V3In intermetallic [P4/mmm, tetragonal]; MACE-MPA-0 (machine-learned potential); softest optical mode frequency at q = 0 (negative if unstable) 81.59 cm-1
Zr6SiSb2 [P-62m, hexagonal]; r²SCAN; stiffness matrix element C33 191.9 GPa; stiffness matrix element C44 72.99 GPa; VRH Poisson's ratio 0.271; longitudinal sound speed in the polycrystalline material 5.497 km/s; polycrystalline transverse sound velocity 3.082 km/s; Debye temperature from elastic wave velocities 365.9 K